First-principles data

Within MS0, a substitutional hydrogen impurity at the oxygen site (H_O) (site 3 of 4) in mullite-type Bi2Al4O9 (1 in 18) (remark: doubtful: it includes the strain energy of another functional's geometry) is found to have a substitutional energy of 5.84 eV.
LaPd7As2 [I4/mmm] was studied in DFT (r2SCAN), where its density of states within about 0.2 eV of the Fermi energy equals 0.421 states/eV per atom.